First-principles data

According to PBE0, Ca₂Ag₂SeTeF₂ (P4mm) (fixed Sr₂Ag₂SeTeF₂ cell) (remark: without LO-TO splitting) has a highest-frequency Γ mode without LO–TO splitting of 259 cm-1.
According to r²SCAN, cadmium metastannate (P2₁/m) ([010] axis strained uniaxially by -2.25%) (remark: without LO-TO splitting) has a highest-frequency Γ mode without LO–TO splitting of 684 cm-1.
At the r²SCAN level, β-tungsten (ε_biax = +2.4% in the (110) plane, all other strains zero) (remark: without LO-TO splitting) shows a highest-frequency Γ mode without LO–TO splitting of 225 cm-1.
According to GGA-PBEsol, Lu3Si2N3O4 (I-4m2) (remark: without LO-TO splitting) has a highest-frequency Γ mode without LO–TO splitting of 971 cm-1.
According to HSE, Nb₂PtNi intermetallic (I4/mmm) (remark: without LO-TO splitting) has a highest-frequency Γ mode without LO–TO splitting of 276 cm-1.
According to DFT-LDA, TiSi2-type titanium digermanide (ε_biax = +1% in the (001) plane, all other strains zero) (remark: without LO-TO splitting) has a highest-frequency Γ mode without LO–TO splitting of 316 cm-1.
According to r²SCAN, the zinc cadmium telluride ZnCd₅Te₆ (R3) (remark: without LO-TO splitting) has a highest-frequency Γ mode without LO–TO splitting of 161 cm-1.
According to r²SCAN, Ga2SeTe2 (Imm2) (+1% biaxial strain in the (001) plane) (remark: without LO-TO splitting) has a highest-frequency Γ mode without LO–TO splitting of 262 cm-1.
At the Stillinger-Weber (force field) level, Cd₄HgSTe₄ (R3m) (remark: without LO-TO splitting) shows a highest-frequency Γ mode without LO–TO splitting of 331 cm-1.
According to PET-OMat-S (machine-learned potential), the lanthanum scandium indium nitride LaScIn₂N₄ (Cmmm) (remark: without LO-TO splitting) has a highest-frequency Γ mode without LO–TO splitting of 579 cm-1.
At the r2SCAN+D3(BJ) level, Zr₂SnS₂Se₄ (P3m1) ([112̄0] axis strained uniaxially by +1.2%) (remark: without LO-TO splitting) shows a highest-frequency Γ mode without LO–TO splitting of 324 cm-1.
According to GGA-PBEsol, RbNaZnO2 (C2/c) (on the lattice of KNaZnO2) (remark: without LO-TO splitting) has a highest-frequency Γ mode without LO–TO splitting of 523 cm-1.
According to HSE, the barium bismuth aluminum oxide BaBi₂Al₂O₇ (R32) (+0.75% isotropic strain within the (0001) plane) (remark: without LO-TO splitting) has a highest-frequency Γ mode without LO–TO splitting of 941 cm-1.
At the GGA-PBEsol level, ReAlSn intermetallic (P4/nmm) (remark: without LO-TO splitting) shows a highest-frequency Γ mode without LO–TO splitting of 402 cm-1.
According to r²SCAN, calcium peroxide (C2/c) ([010] axis strained uniaxially by +2%) (remark: without LO-TO splitting) has a highest-frequency Γ mode without LO–TO splitting of 891 cm-1.
According to r²SCAN, LiNbO3-type zinc metatitanate (+1.5% isotropic strain within the (0001) plane) (remark: without LO-TO splitting) has a highest-frequency Γ mode without LO–TO splitting of 766 cm-1.
At the GGA-PBEsol level, HgAsP (R3m) (remark: without LO-TO splitting) shows a highest-frequency Γ mode without LO–TO splitting of 416 cm-1.
At the GGA-PBEsol level, Ca₂PI (P3̄m1) (remark: without LO-TO splitting) shows a highest-frequency Γ mode without LO–TO splitting of 266 cm-1.
According to DFT-LDA, Sn₂SSe₃ (C2) (remark: doubtful: it relaxed to a cell whose proportions differ from the given one's by over 8%; without LO-TO splitting) has a highest-frequency Γ mode without LO–TO splitting of 317 cm-1.
At the PET-MAD-S 1.6 (machine-learned potential) level, the tantalum ruthenium nitride Ta₃RuN₄ (P6̄m2) (remark: without LO-TO splitting) shows a highest-frequency Γ mode without LO–TO splitting of 796 cm-1.
At the HSE level, the yttrium germanide Y₂Ge (R3̄m) (remark: without LO-TO splitting) shows a highest-frequency Γ mode without LO–TO splitting of 182 cm-1.
According to vdW-DF-C09, MgRuGa intermetallic (Pmmm) (ε_biax = +2.4% in the (100) plane, all other strains zero) (remark: without LO-TO splitting) has a highest-frequency Γ mode without LO–TO splitting of 299 cm-1.
At the r2SCAN+D4 level, LiLa₂AuO₂Se₂ (P4̄m2) (remark: without LO-TO splitting) shows a highest-frequency Γ mode without LO–TO splitting of 443 cm-1.
At the MACE-MPA-0 (machine-learned potential) level, Sr₂Y₂CuAgSe₆ (Amm2) (remark: without LO-TO splitting) shows a highest-frequency Γ mode without LO–TO splitting of 188 cm-1.